Compound	Space group	System	Functional	Remark	Formation energy from the elements [eV atom⁻¹]	measured
PtCu$_{15}$	P$\bar{6}$m2, No. 187	-	r2SCAN meta-GGA	-	0.0	-
MgBeSe2	P3m1	-	DFT (PBEsol)	-	-0.9	-
V$_{2}$Ga	Cmcm, No. 63	-	HSE06 hybrid DFT	doubtful: it includes the strain energy of another functional's geometry	-0.3	-
InAl$_{2}$GaAs$_{2}$Bi$_{2}$	Cm, No. 8	-	DFT (PBEsol)	-	-0.1	-
PdWS2Se2	C2/m	-	r²SCAN+rVV10	-	-0.4	-
Ag$_{4}$In$_{3}$Sn$_{2}$Sb	P3m1, No. 156	-	SCAN	doubtful: it includes the strain energy of another functional's geometry	0.0	-
UPtCu4	F-43m	-	DFT (PBEsol)	-	-0.1	-
Ni$_{3}$Ag$_{2}$IrCu$_{9}$	Cm, No. 8	-	DFT (PBEsol)	-	0.2	-
Cs$_{5}$AuCl$_{4}$	C2/m, No. 12	-	HSE06 hybrid DFT	-	-1.7	-
Sc$_{4}$NiPt$_{2}$Au	R$\bar{3}$m, No. 166	-	PET-OMat-S (machine-learned potential)	-	-0.9	-
Tl2WBr6	Fm-3m	-	MACE-MPA-0 (machine-learned potential)	-	-0.8	-
Hf$_{2}$VPt	P4/mmm, No. 123	-	DFT-LDA	-	-0.5	-
zinc-blende mercury(II) selenide	F$\bar{4}$3m, No. 216	-	PET-MAD-S 1.6 (machine-learned potential)	-	-0.3	formation enthalpy = -58.6 kJ/mol (sphalerite)
Pb$_{3}$Zn$_{4}$S$_{5}$Se$_{2}$	R3m, No. 160	-	r2SCAN meta-GGA	-	-0.7	-
NaAlSe$_{2}$	I$\bar{4}$2d, No. 122	-	DFT (PBEsol)	-	-1.0	-
Na$_{4}$Cr$_{2}$O$_{5}$	Fddd, No. 70	-	PBE+U	-	-1.9	-
B$_{4}$P$_{3}$As	I$\bar{4}$2m, No. 121	-	PET-OMat-S (machine-learned potential)	-	-0.3	-
Hf$_{3}$Te$_{2}$Se	C2/m, No. 12	-	DFT-LDA	doubtful: it includes the strain energy of another functional's geometry	-0.8	-
GeSnO$_{2}$Br$_{2}$	P4mm, No. 99	-	r²SCAN+rVV10	-	-1.1	-
InAl$_{2}$Ga$_{2}$Sb$_{5}$	Cm, No. 8	Cm order	PET-OMat-S (machine-learned potential)	-	-0.1	-
CoPtIr$_{2}$Si$_{4}$	Pm, No. 6	-	DFT (PBEsol)	-	-0.7	-
Mn$_{4}$SSe$_{3}$	Amm2, No. 38	-	r2SCAN meta-GGA	not the ground state; doubtful	-0.9	-
MgAu$_{5}$P	P4/mmm, No. 123	-	SevenNet-l3i5 (machine-learned potential)	-	-0.2	-
HfTi$_{3}$WC$_{5}$	R3m, No. 160	-	OFR2	-	-0.9	-